First-principles data

crystal & space group & theory & energy of formation [eV/atom] & experimental value \\
\hline
YNi₂B₂C & I4/mmm & r²SCAN & -0.6 & - \\
ZnBeS₂ & Pna2₁ & r²SCAN & -1.1 & - \\
RbHS & P21/m & r²SCAN+rVV10 & -0.9 & RbHS (R-3m): formation enthalpy -62.4 kcal/mol (298 K) \\
MgCu₄In & F4̄3m & r²SCAN & -0.1 & - \\
Be(NH₂)₂ & I4̄2d & r²SCAN & -0.6 & - \\
PrGaSi & I4₁md & r²SCAN & -0.8 & - \\
CsInZr2O6 & P-1 & r²SCAN+rVV10 & -3.0 & - \\
MgZr₂N₃ & Immm & r²SCAN & -1.7 & - \\